First-principles data

## FeRu (space group P63/mmc)
r²SCAN results
compression modulus: 224 GPa

## cubic Ru3Pd (space group Pm-3m, cubic)
r²SCAN results
E_f: 0.26 eV per atom

## NaLiLu2(NO3)8 (space group P1), (001) surface
r²SCAN results
γ_surf: 0.21 J/m²

## cubic Ti2Co3CuAl2 (space group Pn-3m, cubic), (110) surface
r²SCAN results
γ_surf: 2.31 J/m²

## monoclinic SrHfPtAu2 (space group C2/m, monoclinic), non-spin-polarized
r²SCAN results
cell volume per atom: 22.8 A^3/atom

## cubic LuZrCo2 (space group Fm-3m, cubic)
r²SCAN results
total magnetic moment per atom: 0.33 Bohr magnetons per atom

## tetragonal La2FeNiSi2 (space group P-4m2, tetragonal)
r²SCAN results
maximum on-site magnetic moment: 2.22 μB
saturation magnetisation μ_0M_s: 0.00 T
magnitude of the spin polarisation P at the Fermi energy: 0.00 %
FM stabilisation energy against the most favourable competing order: -125 meV per magnetic atom

## trigonal MnAl2Ge2 (space group P-3m1, trigonal), double counting: fixed, bands: r2scan, kelvin: 600
r²SCAN+DMFT at 600 K with a fixed double counting, paramagnetic results
gap in the paramagnetic DMFT spectral function: 0.0 eV
maximum single-axis long-lived local moment of the paramagnetic phase from DMFT: 3.94 μB
largest instantaneous local magnetic moment along one axis from DMFT: 4.03 μB

## monoclinic La4Cu4O9 (space group Pm, monoclinic)
r²SCAN+U results
theoretical band gap: 1.10 eV

## orthorhombic GaHf3N5 (space group Cmcm, orthorhombic)
r²SCAN results
total magnetic moment per atom: 0.00 Bohr magnetons per atom

## hexagonal TcCo3 (space group P63/mmc, hexagonal)
r²SCAN results
total magnetic moment per atom: 0.00 Bohr magnetons per atom

## orthorhombic ordered CrSeI0.5Br0.5 (space group Imm2, orthorhombic)
r²SCAN+rVV10 results
cell volume per atom: 25.2 A^3/atom

## monoclinic K3SrF5 (space group P21/c, monoclinic)
r²SCAN results
theoretical density: 3.07 g cm⁻³
energy relative to competing phases: 28 meV/atom
cohesion energy: 4.31 eV per atom

## orthorhombic K3SmSb2 (space group Ibam, orthorhombic)
HSEsol results
remark: 4f levels left out
theoretical band gap: 1.71 eV

## orthorhombic In2SnO4 (space group Pbca, orthorhombic)
r²SCAN+rVV10 results
E_f: -1.73 eV per atom

## tetragonal HfMn2H2 (space group I-4, tetragonal)
r²SCAN results
compression modulus: 67 GPa